Calculated properties

We ran HSE06 (relaxed in HSE06) on self-trapped holes (a peroxide at charge +2) in amorphous In2O3 (on atoms within a few Å of an O site at the top of the valence band, originally bonded to In at 2.09 Å, In at 2.15 Å, In at 2.25 Å) (remark: a learned potential made the glass; not checked against measurements, and a related check on crystals missed; one site in one model) and found that its transition level below conduction band (+2/0) is 1.04 eV and its transition level above valence band (+2/0) is 1.18 eV.
We ran rev-vdW-DF2 on Mo(321) with adsorbed SiHF₃ (remark: some starts fell apart, so it may be short-lived) and found that its zero-point energy change on adsorption is 0.01 eV, its net Bader charge on the adsorbate is -0.11 e, its work function change on adsorption (one adsorbate per 1.11 nm²) is -0.20 eV and its highest harmonic wavenumber of the adsorbate is 2296 cm-1.